Computed values

At the r2SCAN level, Ti6IrCu (I4/mmm, tetragonal) shows a mean Bader charge (Ti) of 0.53 e, a mean Bader charge (Ir) of -2.26 e and a mean Bader charge (Cu) of -0.90 e.